Computed values

Calculations on polar orthorhombic (Pca21) ZrO2 with Gd on 6.25% of the cation sites and compensating vacancies on 1.56% of the O sites ((111) film at -1% biaxial strain, one quasi-random Zr30Gd2O63 cell, lowest unconstrained path found for polarization reversal in 32 formula units) with r2SCAN+rVV10 (remark: not checked against measurements) yield a polarisation switching barrier of 17.1 meV per formula unit. Calculations on HfBr₃ on the Hf/N-terminated (100) surface of HfN with rev-vdW-DF2 (remark: this method missed its lab check) yield a ΔE_ads (negative for stable adsorption) of -4.22 eV and an energy of formation from Hf(s), HBr(g) and H₂(g) of -6.74 eV.